Calculated properties

formula & symmetry & method & calculated band gap [eV] \\
\hline
Ca2NaPO & P4/mmm, No. 123 & mBJ & 1.90 \\
SrBa3AsSe2I & Pm, No. 6 & DFT (r2SCAN) & 0.70 \\